1. CdTe, Au interstitial, best-case growth conditions for incorporation, μ_Au = 0 eV with the elemental standard state as zero: r2SCAN+rVV10 with HSE06 band edges + a hydrogenic model with r2SCAN's band mass (remark: a lower state may be missing; not checked against measurements) defect formation energy ΔH_D,q (q = 0, E_F = E_V) 1.85 eV
2. cubic diamond (C), I substitutional, best-case growth conditions for incorporation, μ_I = -1.06 eV and μ_C = 0.12 eV with the elemental standard states as zero: r2SCAN with HSE06 band edges (remark: an unsure finite-size correction; not checked against measurements) defect formation energy ΔH_D,q (q = +3, E_F = E_V) 19.15 eV, defect formation energy ΔH_D,q (q = +2, E_F = E_V) 19.93 eV
3. ferroelectric LiNbO₃ (R3c), Zr dopant on a Nb site, each chemical potential set to the energy per atom of the pure element: DFT-HSE06 (remark: a hybrid suits this metal reservoir poorly; not checked against measurements) defect formation energy ΔH_D,q (q = +1, E_F = E_V) -0.62 eV
4. MgZnO2 (Pmc21), interstitial Pd, an ordered alloy, in the growth that favours it most, with chemical potentials relative to the elements of 0 eV for Pd: r2SCAN with HSE06 band edges (remark: a lower state may be missing; not checked against measurements) defect formation energy ΔH_D,q (q = +1, E_F = E_V) 2.05 eV, defect formation energy ΔH_D,q (q = 0, E_F = E_V) 4.07 eV, formation energy ΔE_f with the Fermi level at the center of the bandgap 3.98 eV
5. 2H-MoS₂ (P6₃/mmc), Pd interstitial, best-case growth conditions for incorporation, μ_Pd = -0.01 eV with the elemental standard state as zero: r2SCAN+rVV10 with HSE06 band edges (remark: a lower state may be missing; not checked against measurements) defect formation energy ΔH_D,q (q = -2, E_F = E_V) 4.83 eV
6. ordered Ga₀.₂₅Al₀.₇₅P (P4̄3m), F interstitial, ordered alloy, under the most favorable growth conditions for the defect, Δμ_F = -4.67 eV relative to the elemental phase: r2SCAN with HSE06 band edges (remark: a lower state may be missing; not checked against measurements) defect formation energy ΔH_D,q (q = +1, E_F = E_V) 2.32 eV, defect formation energy ΔH_D,q (q = -1, E_F = E_V) 3.26 eV, formation energy ΔE_f with the Fermi level at the center of the bandgap 2.10 eV
7. ordered Mg₀.₅Zn₀.₅Se (P4̄m2), P interstitial, ordered alloy, under the most favorable growth conditions for the defect, Δμ_P = 0 eV relative to the elemental phase: r2SCAN+rVV10 with HSE06 band edges (remark: a lower state may be missing; the guest may have taken a host atom's site; an unsure finite-size correction; not checked against measurements) defect formation energy ΔH_D,q (q = +3, E_F = E_V) 0.70 eV
8. monoclinic As₂Se₃, Pd dopant on an As site, Wyckoff site 4e with 3 Se neighbors at an average distance of 2.42 Å, under the growth conditions most favorable to the defect, Δμ_Pd = -0.87 eV and Δμ_As = -0.27 eV relative to the elemental phases: r2SCAN+rVV10 with HSE06 band edges (remark: not checked against measurements) defect formation energy ΔH_D,q (q = +3, E_F = E_V) 1.59 eV, defect formation energy ΔH_D,q (q = +1, E_F = E_V) 1.11 eV, defect formation energy ΔH_D,q (q = 0, E_F = E_V) 1.50 eV, defect formation energy ΔH_D,q (q = -1, E_F = E_V) 2.56 eV, defect formation energy ΔH_D,q (q = -2, E_F = E_V) 4.33 eV, defect formation energy ΔH_D,q (q = -3, E_F = E_V) 5.93 eV
9. Zn₂SnO₄ (P4₁22), Ag interstitial, best-case growth conditions for incorporation, μ_Ag = 0 eV with the elemental standard state as zero: r2SCAN with HSE06 band edges (remark: a lower state may be missing; an unsure finite-size correction; the guest may have taken a host atom's site; not checked against measurements) defect formation energy ΔH_D,q (q = +4, E_F = E_V) -1.35 eV, defect formation energy ΔH_D,q (q = +3, E_F = E_V) -1.10 eV
10. B₄C (Cm), P interstitial, best-case growth conditions for incorporation, μ_P = -1.33 eV with the elemental standard state as zero: r2SCAN with HSE06 band edges (remark: a lower state may be missing; an unsure finite-size correction; not checked against measurements) defect formation energy ΔH_D,q (q = +5, E_F = E_V) 6.21 eV, defect formation energy ΔH_D,q (q = +4, E_F = E_V) 6.05 eV
11. ordered In₀.₂₅Al₀.₇₅P (P4̄3m), Mo interstitial, ordered alloy, under the most favorable growth conditions for the defect, Δμ_Mo = -0.66 eV relative to the elemental phase: r2SCAN with HSE06 band edges (remark: a lower state may be missing; the defect may not keep this charge in a larger cell; an unsure finite-size correction; not checked against measurements) defect formation energy ΔH_D,q (q = +4, E_F = E_V) 2.65 eV
12. MgZn3Se4 (P-43m), Mo on Mg's site, an ordered alloy, in the growth that favours it most, with chemical potentials relative to the elements of 0 eV for Mo and -1.83 eV for Mg: r2SCAN with HSE06 band edges (remark: the defect may not keep this charge in a larger cell; not checked against measurements) defect formation energy ΔH_D,q (q = -2, E_F = E_V) 8.30 eV
13. hafnon (HfSiO₄), Cd dopant on a Si site, best-case growth conditions for incorporation, μ_Cd = -1.51 eV and μ_Si = -7.1 eV with the elemental standard states as zero: r2SCAN with HSE06 band edges (remark: not converged with the cell's size; an unsure finite-size correction; not checked against measurements) defect formation energy ΔH_D,q (q = -4, E_F = E_V) 23.24 eV
14. 4H-SiC (P6₃mc), Ca dopant on a C site, site 2b, first shell 4 × Si at 1.88 Å on average, in the dopant's best-case growth limit, with Ca at -0.63 eV and C at -0.03 eV versus their elemental reference phases: r2SCAN with HSE06 band edges (remark: not converged with the cell's size; the defect may not keep this charge in a larger cell; an unsure finite-size correction; not checked against measurements) defect formation energy ΔH_D,q (q = +6, E_F = E_V) 6.92 eV, defect formation energy ΔH_D,q (q = +5, E_F = E_V) 6.26 eV
15. ordered Ga₀.₇₅Al₀.₂₅P (P4̄3m), Pt interstitial, ordered alloy, under the most favorable growth conditions for the defect, Δμ_Pt = -1.29 eV relative to the elemental phase: r2SCAN with HSE06 band edges (remark: a lower state may be missing; the defect may not keep this charge in a larger cell; an unsure finite-size correction; not checked against measurements) defect formation energy ΔH_D,q (q = +3, E_F = E_V) 3.38 eV
16. Al8SbAs7 (F-43m), Bi on Sb's site, an ordered alloy, with chemical potentials relative to the elements of 0 eV for Bi and 0 eV for Sb: r2SCAN with HSE06 band edges (remark: the defect may not keep this charge in a larger cell; not checked against measurements) defect formation energy ΔH_D,q (q = +2, E_F = E_V) 1.20 eV, defect formation energy ΔH_D,q (q = +1, E_F = E_V) 0.86 eV